DFT results

Cs2TlIrCl6 (Fm-3m, cubic)
functional: r2SCAN+rVV10
volume: 30 Å³ per atom